Within r2SCAN-D4/SMD//B3LYP-D4, the aqueous cleavage of the Si-N bond of Si(OH)3-NH2 (a cluster model of silicon nitride) by water (helped by ethylenediamine) (3 further explicit waters, etchant at 1 mol/L, associative path) (remark: this method missed its lab check; ωB97M-V's Si-N barriers are far below those from measured etch rates) is found to have an activation free energy at 25 °C (largest rise from the reactants or any earlier minimum) of 34.8 kJ mol⁻¹ and a decadic logarithm of the Eyring–Polanyi rate per bond in s⁻¹ at 25 °C with etchant at 1 mol dm⁻³ of 6.7.
Within ωB97M-V/C-PCM//B3LYP-D4, the aqueous cleavage of the Si-O bond of Si(OH)3-OB(OH)3⁻ (a cluster model of borosilicate glass) by HF with H3O⁺ (associative reaction path, 1 M etchant as a preformed complex, 3 added explicit waters) (remark: this method missed its lab check) is found to have an activation free energy at 25 °C (largest rise from the reactants or any earlier minimum) of 54.1 kJ mol⁻¹ and a log10 of the pseudo-first-order Eyring rate constant per bond in s⁻¹ at 25 °C and 1 mol/L preassociated etchant of 3.3.
the aqueous cleavage of the Si-N bond of Si(NHSiH3)2F-NHSiH3 (a cluster model of silicon nitride) by water (helped by H2PO4⁻) (3 further explicit waters, etchant at 1 mol/L, associative path) was studied in PBE0-D3(BJ)/SMD//B3LYP-D4 (remark: this method missed its lab check; ωB97M-V's Si-N barriers are far below those from measured etch rates), where its activation free energy at 25 °C (largest rise from the reactants or any earlier minimum) equals 43.4 kJ mol⁻¹ and its decadic logarithm of the Eyring–Polanyi rate per bond in s⁻¹ at 25 °C with etchant at 1 mol dm⁻³ equals 5.2.
the F⁻-assisted hydrolysis of the Si–Si bond in the silicon cluster model Si(OH)₃-SiH₃ in aqueous solution (extra explicit waters: 3, etchant: 1 M, mechanism: associative, path: alternative to the lowest found) was studied in PBE0-D3(BJ)/SMD//B3LYP-D4 (remark: this method missed its lab check), where its activation free energy at 25 °C (largest rise from the reactants or any earlier minimum) equals 77.5 kJ mol⁻¹.
Within LC-ωPBE-D3(BJ)/SMD//B3LYP-D4, the aqueous cleavage of the Al-O bond of [Al(OH)3-OSi(OH)3]⁻ (a cluster model of a silicate of Al) by H2O2 (keeping its O-O bond) (pathway other than the lowest located, new ligand first coordinates at the metal center, 3 additional waters treated explicitly, 1 molar etchant) (remark: this method missed its lab check; the metal has fewer neighbors than in many solids, so may react far more easily than its film; the metal may hold too few waters; ωB97M-V's barriers on metals are below measured ones; forms with a further bridge, which can be much lower, were left out) is found to have an activation free energy at 25 °C (largest rise from the reactants or any earlier minimum) of 80.5 kJ mol⁻¹.
Within ωB97M-V/SMD//B3LYP-D4, the aqueous oxidation of the Ge-Ge bond of GeH(GeH3)(SiH3)-GeH3 (a cluster model of SiGe) by peracetic acid (oxidation by a one-step mechanism, 1 mol dm⁻³ etchant, 3 explicit water molecules added) (remark: this method missed its lab check; B3LYP-D4 and ωB97M-V disagree, so the saddle may be misplaced; probably too high, as this functional overestimates saddles with a long O-O bond; ωB97M-V's barriers for Ge and SiGe are far above those from measured etch rates) is found to have an activation free energy at 25 °C (largest rise from the reactants or any earlier minimum) of 154.0 kJ mol⁻¹, a decadic logarithm of the Eyring–Polanyi rate per bond in s⁻¹ at 25 °C with etchant at 1 mol dm⁻³ of -14.2 and an Eyring log(k2/M⁻¹ s⁻¹) per bond at 25 °C and infinite dilution of -14.2.
Within PBE0-D3(BJ)/SMD//B3LYP-D4, the aqueous cleavage of the Si-F bond of Si(OH)2F-F by water (3 further explicit waters, in pure water, an alternative to the lowest path found, associative path) (remark: this method missed its lab check) is found to have an activation free energy at 25 °C (largest rise from the reactants or any earlier minimum) of 49.4 kJ mol⁻¹.
Within DLPNO-CCSD(T)/CBS//B3LYP-D4 plus ωB97M-V/SMD solvation, the splitting of the silicon model compound SiH₂(OH)-SiH₂OH at the Si-Si bond by the OH⁻ anion in water (3 additional explicit H₂O, etchant at 1 mol L⁻¹, associative reaction path) (remark: this method missed its lab check) is found to have an activation free energy at 25 °C (largest rise from the reactants or any earlier minimum) of 53.6 kJ mol⁻¹ and a decadic logarithm of the Eyring–Polanyi rate per bond in s⁻¹ at 25 °C with etchant at 1 mol dm⁻³ of 3.4.